Si• with Ge, O and Si back bonds near the interface of HfO2/SiO2 on Si0.75Ge0.25(001) coherently strained to Si (0.6 Å into the Si0.75Ge0.25 from interface 1, the upper (001) face of Si0.75Ge0.25 against SiO2, total charge 0, reaction: Si-F + H2O → Si-OH + HF) was studied in r2SCAN+rVV10 (remark: one path at one site in one model; more than one step, with one saddle converged; not checked against measurements), where its energy of the transition state relative to the neutral passivated site alone and H2O in the gas equals 1.32 eV.